{"formula": "PdW23N48", "sg": "C222", "xc": "HSE", "calculated energy gap [eV]": 0.56}
{"formula": "Ti7MoN8", "sg": "Fm-3m", "xc": "r2SCAN+rVV10", "cell volume per atom [Å³/atom]": 9.5}
{"formula": "HfSn2Se4", "sg": "R-3m", "xc": "r2SCAN+rVV10", "cell volume per atom [Å³/atom]": 28.2}
{"formula": "PdAu", "sg": "Pmma", "case": "without spin polarization", "xc": "r²SCAN", "formation energy per atom [eV atom⁻¹]": -0.08}
{"formula": "ordered InAs0.5P0.5", "sg": "P-4m2", "case": "hydrogen interstitial", "xc": "r2SCAN+rVV10", "remark": "may include the filling of a band", "H binding energy (one added atom) [eV]": -1.53}
{"formula": "VBe16Sn7Ge8As32", "sg": "P-4", "xc": "r²SCAN", "shear modulus μ [GPa]": 49, "modulus of elasticity in tension [GPa]": 120}
{"formula": "SrAg8In4", "sg": "I4/mmm", "case": "(101) slab", "xc": "RPBE", "remark": "relaxed again to a volume 9% larger than its try's", "RPBE-calculated hydrogen adsorption energy ΔE_H* [eV]": 0.17}
{"formula": "Ga(SH)S", "sg": "Pca21", "case": "(010) slab, atoms: as cut", "xc": "band alignment in G0W0 (on r2SCAN's bands)", "E_vac − E_VBM at the G0W0 level [eV]": 7.05, "electron affinity from one-shot GW [eV]": 2.90}
{"formula": "ordered In0.75Al0.25N", "sg": "Cm", "xc": "HSE", "calculated energy gap [eV]": 1.44}
{"formula": "NaSb(PO4)2", "sg": "R-3", "xc": "r2SCAN+rVV10", "net magnetization [μB/atom]": 0.00}
{"formula": "Mg8HfPd40Sb7", "sg": "I4/mmm", "xc": "r²SCAN", "formation energy per atom [eV atom⁻¹]": -0.51}
{"formula": "Hf3Te2", "sg": "I4/mmm", "xc": "r2SCAN+rVV10", "shear modulus μ [GPa]": 38, "modulus of elasticity in tension [GPa]": 94}
{"formula": "Ti2Be3Zn", "sg": "P63/mmc", "case": "(10-12) slab", "xc": "r²SCAN", "surface formation energy [J/m2]": 2.36}
{"formula": "cobalt arsenic sulfide", "sg": "P213", "case": "(100) slab", "xc": "r2SCAN+rVV10", "E_vac − E_CBM (semilocal DFT) [eV]": 4.56, "semilocal ionization energy [eV]": 5.70}
{"formula": "InTe2", "sg": "P-3m1", "xc": "r²SCAN", "bulk modulus B [GPa]": 47}
{"formula": "ordered ZnSe0.2S0.8", "sg": "I-4m2", "xc": "G0W0 with spin-orbit coupling", "calculated energy gap [eV]": 3.36}